Computed values

| formula | symmetry | system | functional | result |
|---|---|---|---|---|
| Sr2Si5N8 | Pmn2_1 | - | r²SCAN | total magnetic moment per atom 0.00 Bohr magnetons per atom |
| ordered Sn0.5Ge0.5O2 | Cmmm | treated as non-magnetic | r²SCAN+U | bulk modulus K 230 GPa |
| CdAg4P12 | Pbcn | - | r²SCAN | total magnetic moment per atom 0.00 Bohr magnetons per atom |
| BiAl2P | I-42d | - | r²SCAN | bulk modulus K 64 GPa |